DFT results

Li2LuBiTe4 (space group P2/m), (001) surface plane by r²SCAN+rVV10 (remark: may be polar) → surface formation energy 0.75 J m⁻²
Co4Si3P (space group R3), (11-20) surface plane, NSP calculation by r2SCAN meta-GGA → surface formation energy 1.42 J m⁻²